F at the symmetric [1-210] tilt grain boundary with (10-11) boundary plane in hcp Ru, one solute atom per 0.66 nm²
functional: RPBE
remark: the same calculation in r2SCAN missed its lab check
impurity segregation energy from substitutional solution in bulk ruthenium, energetically most favourable site (negative if bound): -0.70 eV